DFT results

With ωB97M-V//r2SCAN+rVV10, we obtain for the reaction O-WF5* + NH3 → O-WF4(NH2)* + HF (co-reactant's ligand exchange; following O-H* + WF6 → O-WF5* + HF; the grafted W is bonded to one O of the surface) on silanol-terminated SiO$_2$(101) in the α-cristobalite structure, α$_{OH}$ = 4.9 OH/nm² (single silanols only) (1.63 nm² cell) (remark: r2SCAN+rVV10 missed its lab check on barriers; a higher saddle may lie on the way; a lower path may exist; other bonds change too) an energetic span δE, max(E$_j$ − E$_i$) with state j after state i, desorption included of 1.26 eV.

Calculations on the reaction Si(NH$_2$)(NHSiH$_3$)$_3$ + H$_2$O$_2$ → NH$_3$ + Si(OOH)(NHSiH$_3$)$_3$ in aqueous solution (undissociated molecules at 1 mol/L in pure water, no explicit solvent) with ωB97M-V/C-PCM//B3LYP-D4 (remark: checked against only a few measurements) yield a Gibbs free energy of reaction at 25 °C of -38.5 kJ mol⁻¹.

With LAK on r2SCAN geometries, we obtain for an O atom (bonded to 2 Ga and 1 Zn; 3.51 Å from the defect) at interstitial H (charge -1; as H on metal; nearest metals Ga at 1.6 Å, Zn at 2.1 Å, Ga at 2.7 Å, Ga at 3.1 Å and Ga at 3.2 Å) in amorphous 1:2:1 indium-gallium-zinc oxide (remark: such values missed their lab check; a learned potential made the glass; usually not the lowest form at this charge; includes a lasting rearrangement of the glass) a ¹⁷O quadrupolar coupling constant C_Q of 5.43 MHz.

Calculations on the F$_\text{O}$–V$_\text{O}$ complex in beta-gallium oxide (charge +1, on the O site with 3 Ga at 1.84 to 1.94 Å, atom: O with 4 Ga at 1.89 to 2.06 Å, 2.6 Å from the defect) with HSE06 ΔSCF on r2SCAN geometries (remark: such values missed their lab check) yield an O 1s BE shift referenced to the same crystallographic site in the pristine host of 0.58 eV and an O 1s BE shift referenced to the mean over O sites in the pristine host of 0.68 eV.

Calculations on the point defect P$_\text{Al}$ in wurtzite aluminum nitride (P6$_3$mc) (charge -1, spin 1/2, about Cs symmetry, nucleus: Al with 4 N at 1.88 to 1.90 Å, 5.03 Å from the atom with the most spin, mean of 2 alike) with PBEsol on HSE06 geometries (remark: this charge is never the stable one) yield a ²⁷Al C$_Q$ of 1.56 MHz and a Voronoi atomic spin population ρ of 0.003 electrons.

With transition-state theory on rev-vdW-DF2//r2SCAN+rVV10, we obtain for the reaction [C4H10O3P]* + Ru(chd)(CO)3 → [C4H10O3P]Ru(chd)(CO)2* + CO (Ru(chd)(CO)3 = tricarbonyl(1,3-cyclohexadiene)ruthenium) at a full inhibitor layer of butylphosphonic acid (bound by BuPO3H2 → PC4H10O3* + ½ H2; 5.6 per nm²) on clean (100)-oriented TiN surface (1.78 nm² cell, gas at 10 Pa) (remark: not checked against measurements; from a constrained structure, not a true saddle; its electronic state is in doubt; the final products' energy is unknown; with estimated vibrations) a log10 of the net rate per site in s⁻¹ at 150 °C, ignoring competing reactions of -99.3, a log10 of the net rate per site in s⁻¹ at 250 °C, ignoring competing reactions of -80.9 and a log10 of the net rate per site in s⁻¹ at 350 °C, ignoring competing reactions of -68.3.

With a collision-limit estimate on r2SCAN-D4//PBE0-D3(BJ), we obtain for the gas-phase reaction TaO(NH2)3 → TaO(NH2)2 + NH2 (remark: not checked against measurements; a structure keeps a stray imaginary mode) a log10(k∞,max/s⁻¹) at 200 °C of -27.2, a log10(k∞,max/s⁻¹) at 300 °C of -19.4 and a log10(k∞,max/s⁻¹) at 400 °C of -13.9.

Calculations on the reaction ZrCl4 → ZrCl3* + Cl* on amorphous Si$_3$N$_4$ with 4.3×10¹⁴ cm⁻² NH$_2$ and 4.3×10¹⁴ cm⁻² NH (1.16 nm² cell) with r2SCAN+rVV10 (remark: this method missed its lab check on barriers; its edge-sharing tetrahedra may be unusually reactive; one patch of a glass that a learned potential made; the slab has a lower form) yield an activation barrier relative to the adsorbed state of 1.32 eV and an E$_{TS}$ relative to the separated reactants of -0.76 eV.

Calculations on layered hexagonal phase of AlN with a boron cation fraction of 2.08%, constrained to stay flat (stress-free, one quasi-random Al47BN48 cell) with HSE06 on r2SCAN+rVV10 geometries (remark: not checked against measurements) yield a valence band top measured from that of the wurtzite phase, using anion alignment of 1.27 eV and a CBM relative to wurtzite CBM (aligned at the anions) of 0.15 eV.

With r2SCAN on PBEsol geometries, we obtain for silicon atoms randomly occupying molybdenum lattice sites in tetragonal molybdenum disilicide (I4/mmm) (12.2 per 100 lattice sites, or 37% of the Mo sites) (remark: the lattice partly rebuilt itself on relaxing) an approx. Mo share of PDOS(E$_F$) of 56 % and an approx. Si share of PDOS(E$_F$) of 44 %.

With HISS, we obtain for Ta on Hf's site in HfO2 (Pca21) (net spin 1 μB at charge 0 and 2 μB at charge -1) a total mass-weighted distortion ΔQ (0/-1) of 1.43 amu^½ Å and a maximum atomic displacement between charge states 0 and -1 of 0.13 Å.

With r2SCAN on HSE06 geometries, we obtain for C on Al's site next to interstitial O in alpha-Al2O3 (R-3c) (charge 0, spin 1/2, about C1 symmetry, nucleus: Al with 6 O at 1.80 to 2.02 Å, 1.86 Å from the atom with the most spin) (remark: this charge is never the stable one; the isotropic part lacks core polarization) a ²⁷Al isotropic hyperfine coupling constant of -10.6 MHz and a ²⁷Al anisotropic hyperfine constant b (A∥ = a + 2b) of 0.67 MHz.